Calculated properties

## ClN$_{3}$Pa$_{2}$ (C2/m), at 600 K
r2SCAN+rVV10 results
50% quantile of the κ$_{L}$-weighted phonon frequency distribution: 49 cm^-1
90% quantile of the κ$_{L}$-weighted phonon frequency distribution: 393 cm^-1